First-principles data

LDA run on ScBN2 (space group P-6m2, no. 187), with the lattice vectors of AlBN2 finished: density of states within about 0.2 eV of the Fermi level = 0.440 states/eV per atom, mean Fermi velocity = 2.736 10⁵ m/s